| Crystal | System | Method | Largest atomic spin magnetic moment [Bohr magnetons] | E(ε) − E(0) [meV/atom] | Average of the two in-plane principal stresses (tension taken as positive) [GPa] |
|---|---|---|---|---|---|
| tetragonal copper nitroprusside (C<sub>5</sub>CuFeN<sub>6</sub>O) | -2.4% biaxial strain in the (001) plane | r2SCAN+rVV10 | 0.712 | 13.80 | -5.062 |